[rev-vdW-DF2//r²SCAN+rVV10] α-cristobalite SiO2(101) with a single-silanol surface concentration of 4.9 × 10¹⁴ cm⁻², reaction OH* + phenol → OPh* + H2O (surface group's replacement), 1.63 nm² surface cell (remark: not checked against measurements): forward barrier from the adsorbed state = 1.44 eV, ETS relative to the separated reactants = 0.56 eV, backward activation energy from the adsorbed product complex = 0.94 eV